Ti3NbCu2 [P4mm] by r2SCAN -> heat of formation -0.05 eV per atom